Computed values

transition-state theory on rev-vdW-DF2//r2SCAN+rVV10 predicts that the etch step (*O)3Si(SH) + HF(g) → (*O)3SiF + H2S(g) (HF replacing SH) on α-cristobalite SiO2(101) with 4.9 single silanols per nm² (1.63 nm² cell) (remark: r2SCAN+rVV10 missed its lab check on barriers) has a log base 10 of the number of barrier crossings per second per open site from the gas at 25 °C and 1 Torr of -11.2, a log base 10 of the number of barrier crossings per second per open site from the gas at 250 °C and 1 Torr of -5.2, a log base 10 of the number of barrier crossings per second per open site from the gas at 600 °C and 1 Torr of -1.9, a log10 of the rate constant in s⁻¹ for passage from the adsorbed state through the TS at 25 °C of -9.1, a log10 of the rate constant in s⁻¹ for passage from the adsorbed state through the TS at 250 °C of 0.1 and a log10 of the rate constant in s⁻¹ for passage from the adsorbed state through the TS at 600 °C of 5.0. transition-state theory on rev-vdW-DF2//r2SCAN+rVV10 predicts that the etch step (*Si)3Si• + HCl(g) → (*Si)3SiCl + H(g) (the dangling bond taking Cl from HCl) on Si(111), with one H on each top Si atom (1.15 nm² cell) (remark: r2SCAN+rVV10 missed its lab check on barriers; semilocal DFT tends to lower or remove radicals' barriers) has a log base 10 of the number of barrier crossings per second per open site from the gas at 25 °C and 1 Torr of -2.5, a log base 10 of the number of barrier crossings per second per open site from the gas at 250 °C and 1 Torr of 0.2, a log base 10 of the number of barrier crossings per second per open site from the gas at 600 °C and 1 Torr of 1.9, a log10 of the rate constant in s⁻¹ for passage from the adsorbed state through the TS at 25 °C of 3.1 and a log10 of the rate constant in s⁻¹ for passage from the adsorbed state through the TS at 250 °C of 7.3.